Computed values

| compound | space group | system | method | surface energy [J/m²] |
|---|---|---|---|---|
| (310)-oriented thorium orthosilicate surface | I4_1/amd | - | r²SCAN | 1.12 |
| (001)-oriented Ca3GaAs3 surface | Pnma | - | r²SCAN | 0.61 |
| Pd3Bi2S2 | C2/m | (001) surface | r2SCAN+rVV10 | 0.51 |
| (100)-oriented Sc4MgIn3 surface | Pmma | - | r²SCAN | 1.11 |
| (0001)-oriented RbW2O6 surface | R3m | - | r²SCAN | 0.65 |
| (21-30)-oriented pentacopper silicide surface | P-62m | - | r²SCAN | 1.46 |
| K5Sb2P2 | C2/m | (20-1) surface | r²SCAN | 0.28 |
| (131)-oriented Mo3B surface | Cmcm | - | r²SCAN | 3.02 |